Simulation summary

Task: estimate the DFT-r2SCAN result for the monoclinic Cr2 F12 Mg3(101̄) surface (P2₁/c).
Answer: adsorption energy of CO by the try's functional -0.91 eV and length of the adsorbed CO's bond 1.119 Å

Q: What does DFT-HSE06 give for hexagonal O1 Ra3 Sn1 (P6₃/mmc)?
A: The computed band gap is 0.63 eV.

Task: estimate the r²SCAN+U result for tetragonal Cs1 Mo1 O5 Rb2 (I4/mcm).
Answer: shear modulus 12 GPa and Young's modulus 31 GPa

Task: estimate the DFT-r2SCAN result for Ba21OSe6S8F12 (P-31m).
Answer: density 4.71 g/cm³, energy above competing phases 31 meV/atom and cohesive energy 5.04 eV/atom

Task: estimate the DFT-r2SCAN result for orthorhombic Ga1 O3 Tl1 (Pnma).
Answer: net moment 0.00 μB/atom

Task: estimate the r²SCAN+rVV10 result for K7In7Al2S16 (P1).
Answer: volume 26.7 Å³/atom

Task: estimate the DFT-r2SCAN result for tetragonal As2 Co4 Fe1 Mn3 (I4/mmm).
Answer: largest atomic moment 3.85 μB, magnetisation 0.00 T, size of the spin polarisation at Fermi level 0.00 % and lead of parallel spins over the best other order -18 meV per magnetic atom

Task: estimate the r²SCANh result for orthorhombic Cl5 H2 K3 Mn2 (Immm).
Answer: largest atomic moment 3.91 μB, magnetisation 0.00 T and lead of parallel spins over the best other order -40 meV per magnetic atom

Q: What does DFT-r2SCAN give for the cubic Cu6 Ge1 Mo1 S8(110) surface (F4̄3m)?
A: The surface energy is 0.55 J/m2.

Task: estimate the DFT-HSE06 result for triclinic ordered BeSiSb₀.₂₅As₁.₇₅ (P1).
Answer: computed least direct gap 1.56 eV and computed band gap with spin-orbit coupling 1.19 eV

Q: What does DFT-r2SCAN give for the orthorhombic As2 Cs3 Sc1(010) surface (Ibam)?
A: The surface energy is 0.13 J/m2.

Q: What does r²SCAN+U+rVV10 give for trigonal Mo2 Ni1 O7 (P3̄)?
A: The net moment is 0.00 μB/atom.